Simulation summary

| Formula | System | Method | Remark | Mean Cl-Mo ICOHP (added Cl bonded to 2 Mo) [eV] | Mean Cl-Mo bond order ICOBI (added Cl bonded to 2 Mo) |
|---|---|---|---|---|---|
| Cl/Mo(100) with 20.2 Cl atoms nm⁻² adsorbed on the originally clean surface | 0.79 nm² cell | r2SCAN+rVV10 | a rebuilt layer, which a real surface needn't reach; from a provisional projection; r2SCAN+rVV10's magnetism here may be an artefact | -2.70 | 0.44 |